Calculated properties

Formula & Case & Method & Remark & Nuclear quadrupole coupling constant C_Q of ¹⁷O [MHz] & Quadrupole asymmetry parameter η \\
\hline
InGaZnO$_{4}$ (amorphous) & O atom (of a hydroxyl; neighbours Ga at 2.01 Å (which has 5 O), Zn at 2.01 Å (4 O), Zn at 2.10 Å (5 O); H at 0.971 Å; 0.97 Å from the defect) at interstitial H (charge +1; as a hydroxyl; nearest metals Ga at 2.4 Å, Zn at 2.4 Å, Zn at 2.5 Å, Zn at 2.8 Å and Ga at 2.9 Å) & DFT (r2SCAN) & such values missed their lab check; a learned potential made the glass & -6.19 & 0.62 \\